Calculated properties

Task: estimate the BLYP result for NiAuSn2 (P-3m1).
Answer: volume per atom 21.8 Å^3/atom

Task: estimate the r²SCAN result for CoCuAl (F-43m).
Answer: net magnetic moment μ 0.49 μB per atom